Calculated properties

Calculations on As substituting for Ga near the interface of Al₂O₃ with the cation-terminated In₀.₅Ga₀.₅As(001) surface (depth 0.6 Å into In₀.₅Ga₀.₅As from interface 1 (top cation-terminated In₀.₅Ga₀.₅As(001)/Al₂O₃ interface), bonded to 2 As and 2 O) with HSE (remark: one site in one model; a metastable level; not converged with the cell's size; this method missed its lab check) yield an E(+2/+1) − EV, with EV of In₀.₅Ga₀.₅As of 0.51 eV, a CTL (+2/+1) depth below the In₀.₅Ga₀.₅As CBM of 0.01 eV, an Et − Ev (+2/+1), a-Al₂O₃ of 2.88 eV, an E_CBM(a-Al₂O₃) − ε(+2/+1) of 2.56 eV, an E(+1/0) − EV, with EV of In₀.₅Ga₀.₅As of 0.27 eV and a CTL (+1/0) depth below the In₀.₅Ga₀.₅As CBM of 0.25 eV. With HISS, we obtain for a near-interface V_In in a pseudomorphic In₀.₅Ga₀.₅As/InP(001) heterostructure (distance from interface 1 into In₀.₅Ga₀.₅As = 2.2 Å, 4 bonds to As) (remark: one site in one model; a nearby site is lower; a lower state of another sort isn't counted; the defect moves or rebonds away from this site; the same calculation in HSE06 missed its lab check) an E(+1/-3) − EV, with EV of In₀.₅Ga₀.₅As of 0.71 eV.